First-principles data

C20Cl14N4 (P-1), at 3 GPa | rVV10 | mean electron effective mass: 1.58 m_e
Mg1 Pb5 Se1 Te5 (P3m1) | TASK | theoretical band gap: 1.4 eV
Ti4CrCu3 (P4/mmm) | MVS | theoretical band gap: 0.0 eV
Hg2 Pb2 S1 Se3 (R3m) | HSE06 | theoretical smallest direct gap: 1.042 eV
Ca1 Ge1 Hg1 (P6$_3$mc) | r2SCAN | reflectance at 589 nm: 59.51 % | refractive index at 589 nm: 5.451 | extinction coefficient at 589 nm: 3.498 | refractive index at 193 nm: 0.992 | extinction coefficient at 193 nm: 1.865
Ge1 Se3 Ti1 (R$\bar{3}$), at 1.5 GPa | rev-vdW-DF2 | volume: 22 Å³/atom
Cl1 O3 Rb1 Re1 (P2$_1$/m) | HSE06 (remark: doubtful) | theoretical band gap: 0.9 eV
As4 Ba1 Ca1 Cu8 (C2/m) | MACE-MPA-0 (machine-learned potential) (remark: without LO-TO splitting) | highest zone-center phonon frequency: 222 cm-1